First-principles data

formula  symmetry  functional  result
Eu1 Ge1 Li2 O2 S2  C2, No. 5  r2SCAN  field gradient Vzz (Li) -0.24 ×10²¹ V/m²; field gradient's asymmetry (Li) 0.87; quadrupole coupling size (Li) 0.228 MHz; highest NQR line (Li) 0.128 MHz; field gradient Vzz (Eu) -11.8 ×10²¹ V/m²; field gradient's asymmetry (Eu) 0.12
Pd2 Y4 Zn1  R-3m, No. 166  r2SCAN  field gradient Vzz (Pd) 0.23 ×10²¹ V/m²; field gradient's asymmetry (Pd) 0.00; quadrupole coupling size (Pd) 3.70 MHz; highest NQR line (Pd) 1.11 MHz; field gradient Vzz (Zn) 0.29 ×10²¹ V/m²; field gradient's asymmetry (Zn) 0.00
Fe6 In1 Sc12  Im-3, No. 204  r2SCAN  field gradient Vzz (Sc) -2.72 ×10²¹ V/m²; field gradient's asymmetry (Sc) 0.10; quadrupole coupling size (Sc) 14.5 MHz; highest NQR line (Sc) 3.09 MHz; field gradient Vzz (Fe) -5.27 ×10²¹ V/m²; field gradient's asymmetry (Fe) 0.37
Sc6PtAs2  P-62m  r2SCAN  field gradient Vzz (As) 0.13 ×10²¹ V/m²; field gradient's asymmetry (As) 0.00; quadrupole coupling size (As) 1.01 MHz; highest NQR line (As) 0.507 MHz